| Crystal | Case | Theory | Remark | Minimum B-Ge distance between adsorbate B and surface Ge [Å] | Largest change in B-Cl bond length on adsorption [Å] |
|---|---|---|---|---|---|
| BCl<sub>3</sub> on a clean Ge(111) slab with a (2×2) adatom–rest-atom structure | intact molecule, surface coverage 0.60 nm^-2 | r²SCAN+rVV10 | at best metastable, as a reacted form is lower in r2SCAN+rVV10 | 2.13 | 0.109 |